We ran HSE06 (VASP, free layers: 2, layers: 4) on O/Tc/Cu/Tc(0001) and found that its adsorption energy ΔE_O at θ = 1/4 ML is -3.76 eV and its work function at 1/4 ML relative to the clean surface is -0.09 eV. When a-Ni0.50Si0.50/Si interface model 3 with As_Si in plane 2 (site 1, 4 Si in the first shell) is calculated with HSE06 with spin–orbit coupling, the bulk-to-site segregation energy is -1.06 eV and the change in electron Schottky barrier height is -0.668 eV. When B for Si in plane 4 (site 4, with 4 Si as neighbours) at a contact of amorphous Ti0.33Si0.67 on Si, sample 4 is calculated with DFT (r2SCAN), the excess volume introduced by the dopant is -8.99 Å³, the energy retained once the dopant has been removed is 0.0022 eV and the residual volume change after dopant removal (absolute value) is 0.015 Å³. We ran HSE06 (VASP, free layers: 2, k points: 12, layers: 4) on O/Os/Ru/Os(0001) and found that its adsorption energy of oxygen on increasing the coverage from 1/2 to 1 ML is -1.42 eV. When the insertion reaction AlF + ClH2Si–F → ClH2Si–AlF–F is calculated with MP2 (Psi4), the energy of the insertion transition state relative to the free reactants is 85.52 kJ mol⁻¹. When the Te diffusion hop along the As_O–Si⁴⁺–(CH2)_O path in a-SiO2 (model E, around site 31, ∠Si–O–Si = 120° and 120°) is calculated with r2SCAN (VASP, relaxed, arrangements: 3, force limit: 0.01), the form. energy w.r.t. the atom in c-Si is -1.79 eV. When the Rh Σ5(210) GB with Cl substituting for Rh at the expanded site is calculated with r2SCAN (our DFT code, on a learned potential's structure), the area-specific resistance (ASR) is 0.669 fΩ m². We ran HSE06 with spin–orbit coupling on a-Ti0.50Si0.50/Si interface model 14 with Sn_Si in plane 3 (site 4, 4 Si in the first shell) and found that its bulk-to-site segregation energy is -0.08 eV and its change in electron Schottky barrier height is -0.01 eV. We ran MP2 (PySCF, basis: jun-cc-pV(Q+d)Z) on a single molecule of F2(HO)Si-OH and found that its E(products) − E(reactants) for reaction with one F atom is -1.148 eV. We ran r2SCAN (CP2K, on a learned potential's structure, mesh ang: 28, transmission mesh ang: 130) on the Ru (10-12) GB with O at both interstitial site 1 and the large-volume substitutional site and found that its area-specific resistance (ASR) is 0.723 fΩ m². We ran r2SCAN (VASP, unrelaxed, k points: 2, spin: False) on a substitutional carbon impurity at the amorphous-Co0.50Si0.50-on-Si contact (sample 4, atomic plane 1, Si site 3, first shell of 3 Co and 2 Si) and found that its bulk-to-site segregation energy is 0.49 eV and its change in electron Schottky barrier height is -0.06 eV. When the elementary diffusion step of Mg across the O–Sn–O unit, with Si(IV) replaced by Sn, at the SiO2-on-Si(110) boundary (structural model B, around site 20, 138° and 142° Si–O–Si bridges) is calculated with r2SCAN (VASP, relaxed, arrangements: 3), the form. energy w.r.t. the atom in c-Si is -6.03 eV. We ran MP2 (PySCF, basis: jun-cc-pV(Q+d)Z) on the insertion reaction SiHCl + Cl2HSi–Cl → Cl2HSi–SiHCl–Cl and found that its binding energy of the pre-reaction complex is 21.56 kJ mol⁻¹. We ran r2SCAN (our DFT code, on a learned potential's structure, mesh ang: 32) on the second variant of the Σ13(320) molybdenum grain boundary with carbon occupying interstitial position 1 and found that its grain boundary segregation energy per defect is -2.16 eV. We ran DFT (r2SCAN) on a (10-15) Ru GB with S solute in interstitial void 1 and found that its grain boundary segregation energy per defect is -2.13 eV, its grain boundary formation energy is 0.87 J m-2, its excess volume is 0.542 Å and its area-specific resistance (ASR) is 0.629 fΩ m². When O adsorbed on monolayer Ir on Rh(111) under +2% strain is calculated with the mean of r2SCAN and BEEF-vdW, the adsorption energy ΔE_O at θ = 1/4 ML is -1.73 eV, the work function at 1/4 ML relative to the clean surface is 0.16 eV and the energy change on swapping the surface and subsurface layers under oxygen is -0.24 eV/atom. We ran r2SCAN (our DFT code, on a learned potential's structure, mesh ang: 32) on a (11-22) ruthenium grain boundary with carbon atoms occupying interstices 2 and 3 and found that its grain boundary segregation energy per defect is -0.9 eV and its grain boundary formation energy is -0.42 J m-2. When oxygen on a monolayer of Pd on Tc(0001) at +1% strain is calculated with the mean of r2SCAN and BEEF-vdW, the adsorption energy ΔE_O at θ = 1/4 ML is -0.87 eV and the energy change on swapping the surface and subsurface layers under oxygen is -0.60 eV/atom. When the interfacial O-Si⁴⁺-O hop of Ge in Si(001)/SiO2 (rough interface, site 8, θ(Si-O-Si) = 128°, 133°) is calculated with r2SCAN (VASP, on a learned potential's structure, mesh: 2), the form. energy w.r.t. the atom in c-Si is 2.70 eV. When the Mo Σ3(111) grain boundary is calculated with LDA (Quantum ESPRESSO, on a learned potential's structure), the grain boundary formation energy is 2.049 J m-2. When O adsorbed on monolayer Ru on Re(0001) under +1.5% strain is calculated with the mean of r2SCAN and BEEF-vdW, the adsorption energy ΔE_O at θ = 1/4 ML is -3.01 eV, the O adsorption energy (θ = 1/4 → 1/2 ML) is -2.30 eV, the adsorption energy of oxygen on increasing the coverage from 1/2 to 1 ML is -1.84 eV, the work function at 1/4 ML relative to the clean surface is 0.52 eV, the surface-normal vibrational wavenumber of O at 1/4 ML is 459 cm⁻¹ and the energy change on swapping the surface and subsurface layers under oxygen is -0.084 eV/atom. We ran hybrid DFT (HSE06) on the Bi atom diffusing along Si(0)–Si(II)–O at the model B (001) Si–SiO2 interface (entry 60, 2.37 Å Si–Si bond, 158° Si–O–Si angle) and found that its form. energy w.r.t. the atom in c-Si is 1.17 eV. We ran r2SCAN (VASP, on a learned potential's structure, mesh: 2, spin orbit: False) on Se hopping along Si⁰-Si²⁺-O at a Si(110)/SiO2 interface, model C (entry 10: Si-Si 2.40 Å, Si-O-Si 135°) and found that its migration barrier height ΔE_m is 1.71 eV. When the Si⁰–Si²⁺–O pathway for silicon migration in model D of the Si(110)–SiO2 interface (case 25: r_Si–Si = 2.35 Å, θ_Si–O–Si = 134°) is calculated with r2SCAN (CP2K, relaxed, arrangements: 3), the form. energy w.r.t. the atom in c-Si is 2.38 eV.